Calculations on Mo substituting for W (site 2 of 3) in TaW3N4 (space group Pmm2) (1 in 12) with r2SCAN+D3(BJ)+SOC (remark: doubtful: it includes the strain energy of another functional's geometry) yield a substitution energy of -0.65 eV. With vdW-DF2, we obtain for GaPb$_{5}$STe$_{5}$ (space group P1) (far pair) (remark: doubtful: it includes the strain energy of another functional's geometry) an interaction energy of the pair (negative for attraction) of -0.676 eV. With HSE12s, we obtain for the Ti$_{2}$Si(1 0 0) surface (space group I4/mcm) (12.2 Å film) a work function of 2.79 eV. With PBEsol, we obtain for a Nb$_\text{Ti}$ center (site 4 of 4) in Ti$_{8}$CN$_{4}$ (space group P$\bar{4}$m2) (1 in 16) a substitution energy of 0.68 eV.